With PET-MAD-S 1.6 (machine-learned potential), we obtain for Al2Ga2SbAs3 (P3m1, trigonal) (2:2 superlattice) an elastic modulus C44 of 30.97 GPa, a highest Gamma-point phonon wavenumber of the calculated cell of 365.6 cm-1, a ν (Hill average) of 0.254, a calculated Vickers hardness (empirical relation) of 5.593 GPa, a polycrystalline longitudinal elastic wave velocity vl of 4.936 km s⁻¹ and a transverse wave speed cT in a polycrystalline solid of 2.837 km s⁻¹.

Calculations on TaNbCN (P-6m2) (2 + 2 superlattice) with PET-MAD-S 1.6 (machine-learned potential) yield an elastic modulus C44 of 85.68 GPa.

With DFT-PBEsol, we obtain for In2PSb (P-4m2, tetragonal) an elastic modulus C44 of 30.81 GPa, a highest Gamma-point phonon wavenumber of the calculated cell of 276.0 cm-1, a ν (Hill average) of 0.298, a calculated Vickers hardness (empirical relation) of 3.682 GPa, a polycrystalline longitudinal elastic wave velocity vl of 3.989 km s⁻¹ and a transverse wave speed cT in a polycrystalline solid of 2.139 km s⁻¹.

With PET-OMat-S (machine-learned potential), we obtain for CoNiSi2Ge2 (P4/mmm, tetragonal) (2:2 superlattice) an elastic modulus C44 of 42.79 GPa.

With PET-OMat-S (machine-learned potential), we obtain for In2AlGaSb4 (R3m) (1 + 1 superlattice) an elastic modulus C44 of 18.89 GPa, a ν (Hill average) of 0.281, a calculated Vickers hardness (empirical relation) of 3.212 GPa, a polycrystalline longitudinal elastic wave velocity vl of 3.709 km s⁻¹, a transverse wave speed cT in a polycrystalline solid of 2.048 km s⁻¹ and a θD from the mean sound velocity of 211.2 K.

With SevenNet-0 (machine-learned potential), we obtain for IrNiPtCu3 (P3m1, trigonal) (1:1 superlattice) an elastic modulus C44 of 45.25 GPa, a highest Gamma-point phonon wavenumber of the calculated cell of 246.9 cm-1, a ν (Hill average) of 0.370, a polycrystalline longitudinal elastic wave velocity vl of 4.340 km s⁻¹, a transverse wave speed cT in a polycrystalline solid of 1.972 km s⁻¹ and a θD from the mean sound velocity of 280.1 K.

With MACE-MPA-0 (machine-learned potential), we obtain for W3Re (P42/mmc, tetragonal) an elastic modulus C44 of 74.68 GPa, a highest Gamma-point phonon wavenumber of the calculated cell of 221.2 cm-1, a ν (Hill average) of 0.366, a polycrystalline longitudinal elastic wave velocity vl of 4.881 km s⁻¹, a transverse wave speed cT in a polycrystalline solid of 2.240 km s⁻¹ and a θD from the mean sound velocity of 298.2 K. When W0.75Re0.25 (alloy, A2 (bcc), Im-3m) is measured, the Debye temperature is 351 K (calorimetric, low-temperature limit).

Calculations on CoPt2Cu3 (P3m1) with MACE-MPA-0 (machine-learned potential) yield an elastic modulus C44 of 56.63 GPa, a highest Gamma-point phonon wavenumber of the calculated cell of 236.8 cm-1, a ν (Hill average) of 0.329, a polycrystalline longitudinal elastic wave velocity vl of 4.579 km s⁻¹, a transverse wave speed cT in a polycrystalline solid of 2.311 km s⁻¹ and a θD from the mean sound velocity of 324.7 K.

Calculations on Mg4S2TeSe (R3m, rhombohedral) (1:1 superlattice) with SevenNet-0 (machine-learned potential) yield an elastic modulus C44 of 14.38 GPa, a ν (Hill average) of 0.330, a polycrystalline longitudinal elastic wave velocity vl of 4.880 km s⁻¹, a transverse wave speed cT in a polycrystalline solid of 2.458 km s⁻¹ and a θD from the mean sound velocity of 274.5 K.

With SevenNet-l3i5 (machine-learned potential), we obtain for LiAlS2 (P3m1) an elastic modulus C44 of 12.98 GPa.

With SevenNet-l3i5 (machine-learned potential), we obtain for Ta2NbVC4 (P-6m2) (1 + 1 superlattice) an elastic modulus C44 of 73.18 GPa.

With EAM (force field), we obtain for CoNi2Cu (P3m1) an elastic modulus C44 of 52.48 GPa, a ν (Hill average) of 0.302, a polycrystalline longitudinal elastic wave velocity vl of 5.211 km s⁻¹, a transverse wave speed cT in a polycrystalline solid of 2.775 km s⁻¹ and a θD from the mean sound velocity of 411.9 K.